First-principles data

V3Cr (space group P4/mmm), Fe_Cr center, 1 in 8 by hybrid DFT (HSE06) -> density of states N(E) averaged over approximately EF ± 0.4 eV 0.932 states/eV per atom